Compound & Case & Method & Remark & ²⁹Si a$_{iso}$ [MHz] & Axial component b of the ²⁹Si hyperfine tensor (A∥ = a + 2b) [MHz] \\
\hline
4H-CSi & defect pair of a carbon antisite on the silicon site and a substitutional vanadium impurity at the silicon site, 4H polytype, charge -1, spin 1, on the quasi-cubic site of Si and the quasi-cubic site of Si, about C1 symmetry, nucleus: Si with 4 C at 1.85 to 1.90 Å, 3.03 Å from the atom with the most spin & r²SCAN on HSE06 geometries & the isotropic part lacks core polarization & -19.5 & -0.75 \\
Si & Zn$_{Si}$-Li$_{i}$ pair, charge 0, spin 1/2, about C1 symmetry, nucleus: Si with 4 Si at 2.36 to 2.37 Å, 3.82 Å from the atom with the most spin & DD-PBE0 on HSE06 geometries & probably depends on the cell's size; the isotropic part lacks core polarization & -8.26 & -4.27 \\
beta-N$_{4}$Si$_{3}$ & Hf$_{Si}$-O$_{N}$ pair, charge 0, spin 1/2, on the N site with 3 Si at a mean 1.73 Å, about Cs symmetry, nucleus: Si with 4 N at 1.68 to 1.76 Å, 2.95 Å from the atom with the most spin, mean of 2 alike & r²SCAN on HSE06 geometries & this charge is never the stable one; the isotropic part lacks core polarization & -4.98 & -3.70 \\